DFT results

When SiFI* → SiI* + F* on the Ni/Si-terminated NiSi(010) surface (lattice parameters b < a < c) is calculated with r2SCAN+rVV10//rev-vdW-DF2 (remark: not checked against measurements), the ΔE_rxn (species adsorbed separately) is -0.17 eV. When an isolated pair of neutral S and In atoms (lowest electronic state found, spin-unrestricted) is calculated with scalar-relativistic r2SCAN, the ⟨S²⟩ at 0.7 Å is 0.75, the ⟨S²⟩ at 0.8 Å is 0.75, the ⟨S²⟩ at 0.9 Å is 0.75, the ⟨S²⟩ at 1 Å is 0.76, the ⟨S²⟩ at 1.1 Å is 0.76 and the ⟨S²⟩ at 1.2 Å is 0.76. We ran HSE06 on r2SCAN+rVV10 geometries on h-BN-like GaN with 33.3% Lu substitution on the cation sublattice, layers constrained to be planar (stress-free, one quasi-random Ga32Lu16N48 cell) (remark: this method missed its lab check) and found that its calculated band gap (counting any defect levels) is 2.27 eV. When Pca2₁ Hf0.5Zr0.5O2 with 6.25% La on cation sites, compensated by vacancies on 1.56% of O sites ((001) film at -3% biaxial strain, one quasi-random Hf15Zr15La2O63 cell) is calculated with r²SCAN (remark: not checked against measurements), the direction-averaged clamped-strain static permittivity is 22.6, the κ along the surface normal of the film (static, fixed strain) is 25.6, the average high-frequency dielectric constant ε_∞ is 4.87, the long-axis (a) static dielectric constant, strain-clamped is 19.7, the static dielectric tensor component ε_22 at constant strain is 22.5 and the static dielectric constant along the polar c axis at fixed strain is 25.6. We ran CCSD(T)//ωB97X-D3(BJ) on the gas-phase dissociative ionization e⁻ + AlCl2(NHMe) → AlCl2 + NHMe⁺ (rearranged) + 2 e⁻ (remark: not checked against measurements) and found that its thermochemical threshold E_th(0 K) is 10.28 eV. We ran r²SCAN on a Cl atom occupying an O lattice site next to a N atom occupying an O lattice site in β-gallium(III) oxide (C2/m, No. 12) (charge 0, on the O site with 3 Ga at 1.84 to 1.94 Å and the O site with 4 Ga at 1.87 to 2.07 Å) and found that its average Bader charge of 2 Ga atoms 1.7 Å from the defect center is 1.90 e, its average Bader charge of 2 O atoms 2.4 Å from the defect center is -1.31 e, its net Bader charge of one gallium atom located 2.6 Å from the centre of the defect is 1.93 e, its average Bader charge of 2 O atoms 2.7 Å from the defect center is -1.30 e, its net Bader charge of one gallium atom located 3.2 Å from the centre of the defect is 1.83 e and its net Bader charge of one gallium atom located 3.4 Å from the centre of the defect is 1.86 e. We ran r2SCAN-D4//ωB97X-D3(BJ) on the gas-phase ion-pair formation e⁻ + Ni(NMe2)2 → Ni(NMe2)⁺ + NMe2⁻ + e⁻ (remark: not checked against measurements; a ground state's spin is unsure) and found that its thermochemical threshold E_th(0 K) is 9.40 eV. We ran r²SCAN on the Σ5 (001) twist grain boundary in CsCl-type RuAl (remark: a lower structure may exist) and found that its distance from the centre of the largest interstitial void to the nearest atomic nucleus is 2.31 angstrom. When tetragonal (P42/nmc) Hf0.25Zr0.75O2 (stress-free, one quasi-random Zr24Hf8O64 cell) is calculated with LDA (remark: the same calculation in r2SCAN+rVV10 missed its lab check), the direction-averaged clamped-strain static permittivity is 42.8, the smallest principal component of the clamped static dielectric tensor is 19.7, the second-largest principal static permittivity at constant strain is 53.9 and the highest principal component of the static clamped-strain permittivity is 54.9. When (cyclopentadienyl)tris(dimethylamido)hafnium adsorbed on a full inhibitor layer of acetic acid (bound by AcOH + OH* → C2H3O2* + H2O; 6.7 per nm²) on amorphous HfO2 surface with an OH density of 6.7 nm⁻² (1.19 nm² cell) is calculated with transition-state theory on HSE06-D3(BJ)//r2SCAN+rVV10 (remark: not checked against measurements; one patch of a glass that a learned potential made; with estimated vibrations), the activation energy for molecular desorption from the Arrhenius equation at 250 °C is 0.82 eV, the log10 of the rate coefficient for molecular desorption in s⁻¹ at 150 °C is 9.3, the log10 of the rate coefficient for molecular desorption in s⁻¹ at 250 °C is 11.2 and the log10 of the rate coefficient for molecular desorption in s⁻¹ at 350 °C is 12.4. We ran B2GP-PLYP-D3(BJ)//ωB97X-D3(BJ) on the splitting of a free CHF2CHF molecule into neutral C2HF3 and H fragments (parent molecule: 1,2,2-trifluoroethyl radical) (remark: not checked against measurements) and found that its dissociation energy at 0 K is 1.84 eV. When Ge on Si's site next to interstitial O in alpha-quartz SiO2 (P3221) (charge +1, spin 1/2, about C1 symmetry, nucleus: Si with 4 O at 1.61 to 1.64 Å, 3.22 Å from the atom with the most spin) is calculated with PBEsol on HSE06 geometries (remark: the isotropic part lacks core polarization), the A_iso(²⁹Si) is -0.36 MHz and the axial component b of the ²⁹Si hyperfine tensor (A∥ = a + 2b) is -0.37 MHz. When the gas-phase reaction e + W(N2) → N2⁺ + W + 2e is calculated with CCSD(T)//ωB97X-D3(BJ) (remark: not checked against measurements; includes a large, rough spin-orbit shift; a ground state's spin is unsure), the thermochemical threshold E_th(0 K) is 16.09 eV. When Hf(cyclo[CCHCHCHCH])Cl3 adsorbed on Si-terminated HfSi(210) (axes b < c < a) is calculated with rev-vdW-DF2 (remark: this method missed its lab check), the energy of formation from Hf(s), CH4(g), HCl(g) and H2(g) is -1.68 eV. When Ru(10-11) with one Ru atom 0.3 Å below the surface replaced by B is calculated with rev-vdW-DF2 (remark: this method missed its lab check on pure metals), the formation energy of substitutional B at the Ru site relative to BH3(g) − 3/2 H2(g) and Ru(s) is -0.68 eV and the seg. energy (ref. like site at depth 4.4 Å, negative favors this site) is -1.55 eV. We ran r²SCAN on Cl interstitial migration in titanium nitride (TiN) (Fm-3m, No. 225) (at rest Cl takes a site of N and pushes that atom out, at the highest saddle for diffusion in three dimensions, Cl next to 4 N and 4 Ti, host N displaced off the lattice sites) and found that its net Bader charge of chlorine is -0.62 e and its chlorine atomic volume V from Bader partitioning is 12.5 Å³. When the cleavage of the Y–O bond by aqueous HF2⁻ in the Y(OH)2(H2O)-OY(OH)2(H2O) cluster model of Y2O3 (3 further explicit waters, etchant at 1 mol/L, a path on which the metal first binds the new group) is calculated with ωB97M-V/SMD//B3LYP-D4 (remark: this method missed its lab check; the metal has fewer neighbors than in many solids, so may react far more easily than its film; the metal may hold too few waters; ωB97M-V's barriers on metals are below measured ones; forms with a further bridge, which can be much lower, were left out), the maximum Gibbs energy rise from the reactants or any minimum to a later transition state at 25 °C is 44.8 kJ/mol and the log10(k_Eyring/s⁻¹) per bond at 25 °C with 1 mol/L etchant is 4.9. We ran HSE06 on Sn on Ga's site in zinc-blende GaP (F-43m) (charge +1) and found that its isotropic on-site force constant of Sn is 13.4 eV/Å². We ran PBEsol ΔSCF on r2SCAN+rVV10 geometries on an I atom (in HfI3; bonded to Hf, and to Ir of the surface; one of 2 alike) of reacted HfI4 (split into HfI3 (on Ir and O) and I (on Ir)) on (2×2) phase of fcc-site O on Ir(111) at 1/4 ML coverage (coverage 0.98 per nm²) (remark: its lab check passed, but had no case like this; other products may be lower) and found that its BE(I 3d5/2) relative to the Fermi edge with single-line experimental calibration is 619.14 eV. When the reaction Hf(NMe2)3* → Hf(NMe2)2* + NMe2* (further dissociation; following Hf(NMe2)4 → Hf(NMe2)3* + NMe2*; the grafted Hf is bonded to two O of the surface) on bare amorphous InGaZnO4 (1.16 nm² cell) is calculated with r2SCAN+rVV10 (remark: not checked against measurements; one patch of a glass that a learned potential made; other bonds change too), the transition-state energy relative to an intermediate is 0.92 eV and the ΔE‡_rev (referenced to an intermediate) is 1.22 eV. We ran LAK ΔSCF on r2SCAN geometries on a Ga atom (neighbours O at 1.79, 1.80, 1.85 and 1.89 Å; nearest metal Ga at 2.90 Å; 2.4 Å from the defect) at interstitial H (charge +1; as a hydroxyl; nearest metals Ga at 2.4 Å, In at 2.6 Å, In at 2.7 Å, In at 2.9 Å and In at 3.0 Å) in amorphous multicomponent oxide with In, Ga and Zn cations in a mole ratio of 1:2:1 (remark: not checked against measurements; a learned potential made the glass; without the cell's charged background, about 0.2 eV higher per unit of positive charge) and found that its ΔBE(Ga 2p) relative to the Ga mean in the defect-free film is 0.05 eV. When a Zn atom (bonded to 4 O; 2.59 Å from the defect) at interstitial H (charge +1; as a hydroxyl; nearest metals Ga at 2.5 Å, Zn at 2.6 Å, Zn at 2.6 Å, Ga at 2.7 Å and In at 2.7 Å) in amorphous In-Ga-Zn oxide (In:Ga:Zn = 1:1:2) is calculated with HSE06 on r2SCAN geometries (remark: such values missed their lab check; a learned potential made the glass; the sign means little, as η is near 1), the ⁶⁷Zn NQCC (C_Q) is -15.8 MHz. When gaseous IrCp(CO)(PH3) (name: carbonyl(cyclopentadienyl)(phosphine)iridium) is calculated with ωB97M-V//ωB97X-D3(BJ) (remark: not checked against measurements; the ion is at best metastable), the VDE (anion) is 0.99 eV. We ran CCSD(T)//PBE0-D3(BJ) on the gas-phase reaction AlHBr2 → AlBr2 + H (remark: not checked against measurements) and found that its bond dissociation energy at 298 K (as an enthalpy) is 347.2 kJ/mol. When the gas-phase reaction AlF3 + H2S → AlF2(SH) + HF is calculated with PBE0-D3(BJ), the absolute wavenumber of the transition state's imaginary normal mode is 334 cm^-1, the r‡(S···H), breaking is 1.789 angstrom, the r‡(Al···F), breaking is 1.864 angstrom, the interatomic distance between fluorine and hydrogen in the transition state, for the bond that forms is 1.082 angstrom and the interatomic distance between aluminum and sulfur in the transition state, for the bond that forms is 2.284 angstrom. We ran optB88-vdW//rev-vdW-DF2 on the bond-breaking step that turns adsorbed AlHF2 into adsorbed AlF2 plus hydrogen adatom on Al/Ni-terminated NiAl(110) (remark: this method puts whole depositions too far uphill) and found that its ΔE_rxn (species adsorbed separately) is -0.08 eV. We ran ωB97M-V/SMD//B3LYP-D4 on the third transition state in the aqueous cleavage of the Si-N bond of Si(NH2)2F-NHSiH3 (a cluster model of silicon nitride) by water (1 further explicit water, in pure water, associative path; at this point: H transfer) and found that its Wiberg index of the scissile Si–N bond to the leaving group is 0.45, its IAO atomic charge at the Si centre is 1.82 e and its charge of the departing N atom in the intrinsic atomic orbital basis is -0.96 e. When Pca2₁ HfO2 with 12.5% Sm on cation sites, compensated by vacancies on 3.12% of O sites (stress-free, one quasi-random Hf28Sm4O62 cell) is calculated with HSE06 (remark: not checked against measurements), the average high-frequency dielectric constant ε_∞ is 4.32. When a Fe atom occupying an Al lattice site in sapphire (aluminum oxide) (charge 0, spin 5/2, about C3 symmetry, nucleus: Al with 6 O at 1.86 to 1.97 Å, 2.71 Å from the atom with the most spin) is calculated with HSE06 (remark: the isotropic part lacks core polarization), the smallest-magnitude principal component of A(²⁷Al) is -1.04 MHz, the aluminum-27 A-tensor principal value ranked second by magnitude is -1.04 MHz and the largest-magnitude principal value of the ²⁷Al hyperfine tensor is 1.64 MHz. We ran r2SCAN+rVV10 on SiBr4/Co(0001), clean surface (coverage 1.19 per nm², reacted: split into SiBr (on Co) and 3 × Br (on Co), 3 Br-Si bonds opened) (remark: this method missed its lab check; other products may be lower) and found that its energy change on reactive adsorption of the gas-phase molecule (negative if exothermic) is -4.46 eV. We ran r2SCAN+rVV10 on the etch step (*Ge)2GeF2 + HF(g) → (*Ge)GeF3 + *GeH (HF breaking the Ge-Ge back bond; once the site has reacted with 1 F2) on Ge(100)(2×1) with two F atoms per dimer (one on each Ge) (1.28 nm² cell) (remark: this method missed its lab check on barriers) and found that its E_act (adsorbed reactants → TS) is 1.76 eV, its transition-state energy minus the sum of the isolated reactant energies is 1.19 eV and its reverse barrier is 1.22 eV. We ran r2SCAN on r2SCAN+rVV10 geometries on a Si atom (in C3H7Cl2Si; bonded to C and 2 Cl, and to O of the surface) of reacted Si(nPr)Cl3 (split into C3H7Cl2Si (on O) and Cl (on Mo)) on Mo(110) with half a monolayer of O adsorbed at three-fold hollows in a (2×1) pattern (coverage 0.89 per nm²) (remark: other products may be lower) and found that its ground-state partial charge on Si from Bader analysis is 2.92 e, its Bader charge of Si with the core hole (hole charge included) is 2.32 e and its adsorbate's uptake of Bader electrons in response to core ionisation (overstates the charge transfer) is 0.55.